{"formula": "Al2 As4 Cd1 Si1", "sg": "P4̄2m", "xc": "r2SCAN+rVV10", "volume per atom [Å³ per atom]": 23.2}